First-principles data

Crystal  Symmetry  System  Theory  Result
Ag2Cl  P-3m1  -  PBE  incompressibility 53 GPa
ordered Sn0.1Ge0.9  Imm2  +0.8% uniaxial strain along [001]  GFN1-xTB (tight binding)  atomic volume 25.0 Å³ per atom